First-principles data

We ran DFT (r2SCAN) on Sr₃Ga₃N₅ (P1̄, No. 2) and found that its total magnetic moment per atom is 0.00 μB/atom.
We ran r2SCAN+rVV10 on Rb₂HgSnSe₄ (I4̄2m, No. 121) and found that its total magnetic moment per atom is 0.00 μB/atom.
When Sc3MgCd4 (P4/mmm) is calculated with DFT (r2SCAN) (remark: the magnetic order is undecided), the total magnetic moment per atom is 0.00 μB/atom.
When C-type gallium metaphosphate (Cc, No. 9) is calculated with DFT (r2SCAN), the total magnetic moment per atom is 0.00 μB/atom.
We ran DFT (r2SCAN) on SnGe₄O₉ (C2, No. 5) and found that its total magnetic moment per atom is 0.00 μB/atom.
We ran r2SCANh on Sr₂SiS₄ (P2₁/m, No. 11) and found that its total magnetic moment per atom is 0.00 μB/atom.
We ran DFT (r2SCAN) on Ca5Si2O8(SO4) (Pnma) and found that its total magnetic moment per atom is 0.00 μB/atom.
When KTa₃S₆ (P6̄2m, No. 189) is calculated with DFT (PBEsol), the total magnetic moment per atom is 0.00 μB/atom.
We ran r2SCAN+rVV10 on BiAl2Se4 (P4/nnc) and found that its total magnetic moment per atom is 0.00 μB/atom.
We ran DFT (r2SCAN) on Hf₃SnC (Cmcm, No. 63) and found that its total magnetic moment per atom is 0.00 μB/atom.
When MnMoN₂ (Pbcm, No. 57) is calculated with DFT (r2SCAN), the total magnetic moment per atom is 0.00 μB/atom.
When Y₄P₃S (I4/mmm, No. 139) is calculated with r2SCAN+rVV10, the total magnetic moment per atom is 0.00 μB/atom.
When KGdS₄ (P4/nbm, No. 125) is calculated with DFT (r2SCAN), the total magnetic moment per atom is 0.00 μB/atom.
We ran r2SCAN+rVV10 on KDy(CO₃)₂ (C2/c, No. 15) (remark: 4f moments left out) and found that its total magnetic moment per atom is 0.00 μB/atom.
When La₃Mg₇Ir₄ (C2/m, No. 12) is calculated with DFT (r2SCAN), the total magnetic moment per atom is 0.00 μB/atom.
When CsPbLaF₆ (P3, No. 143) is calculated with PBE0, the total magnetic moment per atom is 0.00 μB/atom.
We ran r2SCAN+rVV10 on Li₃CuV₄O₁₂ (C2, No. 5) and found that its total magnetic moment per atom is 0.00 μB/atom.
When TbNiIn₂ (Cmcm, No. 63) is calculated with r2SCAN+rVV10 (remark: 4f moments left out), the total magnetic moment per atom is 0.00 μB/atom.
When NdMg (Pm-3m) is calculated with r2SCAN+rVV10 (remark: 4f moments left out), the total magnetic moment per atom is 0.00 μB/atom.
When phenakite-type lithium selenate is calculated with DFT (r2SCAN), the total magnetic moment per atom is 0.00 μB/atom.
We ran DFT (r2SCAN) on PdSi (P213) and found that its total magnetic moment per atom is 0.00 μB/atom.
We ran DFT (r2SCAN) on zinc titanium nitride (P3m1, No. 156) and found that its total magnetic moment per atom is 0.00 μB/atom.
When YCrO₄F (P2₁/c, No. 14) is calculated with r2SCAN+U, the total magnetic moment per atom is 0.00 μB/atom.
When Hg₂Ge₂AsP₃ (Cmm2, No. 35) is calculated with HSE06+D3, the total magnetic moment per atom is 0.00 μB/atom.
When Li₁₁FeW₇O₂₈ (Cm, No. 8) is calculated with r2SCAN+U, the total magnetic moment per atom is 0.00 μB/atom.
When Bi₂GeSe₄ (R3̄m, No. 166) is calculated with r2SCAN+D4, the total magnetic moment per atom is 0.00 μB/atom.
We ran DFT (r2SCAN) on AgRhS₂ (P2₁/m, No. 11) and found that its total magnetic moment per atom is 0.00 μB/atom.
When Mg7Ag2 (C2/m) is calculated with DFT (r2SCAN), the total magnetic moment per atom is 0.00 μB/atom.
When C54 titanium disilicide is calculated with DFT (PBEsol), the total magnetic moment per atom is 0.00 μB/atom.
We ran r2SCAN+rVV10 on CaGd₂Te₄ (P2/m, No. 10) (remark: the magnetic order is undecided) and found that its total magnetic moment per atom is 0.00 μB/atom.
We ran DFT (r2SCAN) on AlF3 (Cmcm) and found that its total magnetic moment per atom is 0.00 μB/atom.
We ran r2SCANh on Cs3VF8 (P63mc) and found that its total magnetic moment per atom is 0.00 μB/atom.